Calculated properties

tetragonal TiCuSi in No. 129 by DFT-LDA → calculated bandgap 0.00 eV
hexagonal NaBaV3O9 in No. 188 by HSE06 hybrid DFT → calculated bandgap 4.62 eV
rhombohedral BaAc2O4 in No. 166 by r²SCAN+rVV10 → calculated bandgap 3.42 eV
trigonal Na2Ba3O4 in No. 164 by HSE06 hybrid DFT → calculated bandgap 4.14 eV